Calculated properties

Within r²SCAN, LiNbO3-type MgTiO3 (+1% equibiaxial strain in (10-10)) is found to have a cell length c of 13.88 angstrom, a mass per unit volume of 3.865 g/cm^3, an average nearest-neighbor distance of 1.888 angstrom, a shortest center-to-vertex distance in the O coordination polyhedron of 1.844 angstrom, a first-shell O bond distance (max.) of 2.174 angstrom and a perpendicular strain ε⊥ along the (10-10) normal of -0.684 %. In experiments on MgTiO3 (LiNbO3-type, R3c), a = 5.077, c = 13.716 Å (quenched from 21 GPa and 1600 °C, measured at ambient pressure, powder X-ray diffraction). In experiments on unstrained MgTiO3 (R-3), the density is 3.91 g/cm³ (single crystal, synthetic crystals, specific gravity).

monoclinic RbBe2F5 (C2) (sheared by +4.5% between the [001] and [010] axes) was studied in r²SCAN, where its lowest q = 0 optical phonon frequency ν_opt (minus sign if imaginary) equals 52.75 1/cm, its orientationally averaged electronic relative permittivity εr,∞ equals 1.841 and its long-wavelength refractive index n∞ averaged over polarisation directions equals 1.357. As measured, unstrained RbBe2F5 (phase not stated) has a refractive index of 1.332 (mean index).

SrMn2Sb2 (P-3m1) (+2% biaxial strain in the (0001) plane) was studied in PBEsol+DMFT (remark: not the ground state), where its largest paramagnetic-state d-shell local moment at long times equals 3.776 Bohr magnetons and its highest instantaneous on-site magnetic moment of the d electrons equals 3.881 Bohr magnetons.

monoclinic Ag2SiSe3 (P2_1/c) was studied in PET-OMat-S (machine-learned potential) (remark: without LO-TO splitting), where its highest optical phonon frequency at Γ equals 438 1/cm.

Within MN15-L, tetragonal YNi2Ge2 (I4/mmm) is found to have an electronic density of states near the Fermi level (within about 0.2 eV) of 0.638 states/eV per atom.

Within QSGW, cubic PtN2 (Pa-3) (+2.4% equibiaxial strain in (001)) is found to have a calculated band gap Eg of 1.74 eV.

Within r²SCAN, tetragonal MgCu2SiSe4 (I-42m) is found to have a conduction-band effective mass of 0.16 m₀.

rhombohedral PtSn3S8 (R-3m) was studied in r²SCAN, where its cell volume per atom equals 23.0 A^3/atom.

Within EV93, Li2AgPSe4 (I-42m) is found to have a hole conductivity effective mass (directional harmonic mean) of 1.073 m₀.

CsRbLiInH6 (P3m1) was studied in r2SCAN+SOC, where its conduction-band effective mass equals 0.45 m₀.

monoclinic AlInGa2N2As2 (Pm) (+1.5% equibiaxial strain in (001)) was studied in PBEsol (remark: without LO-TO splitting), where its highest optical phonon frequency at Γ equals 569 1/cm.

Within HSE06, cubic SbRh3 (Pm-3m) (-2.4% equibiaxial strain in (001)) is found to have a cell volume per atom of 14.5 A^3/atom.